DFT results

When the band of the bend of CH bonded to two C and Hf (mixed with the C-C stretch of CH bonded to two C and Hf; the 4th highest in wavenumber of 6 such; 2 modes per cell) at the reacting site before the step O-H* + (O)2Hf(C5H5)(NMe2)* → (O)3Hf(C5H5)* + HNMe2 (earlier: HfCp(NMe2)3 binds at O-H and loses NMe2 as HNMe2, then the grafted group loses NMe2 as HNMe2 to another O-H) on amorphous SiO2 with a surface OH density of 4.1 nm⁻² (1.5 nm² per periodic cell) is calculated with rev-vdW-DF2 (remark: such values missed their lab check in r2SCAN+rVV10; one small patch, and a learned potential made the glass), the intensity-weighted band center in the harmonic approximation is 1005 cm-1.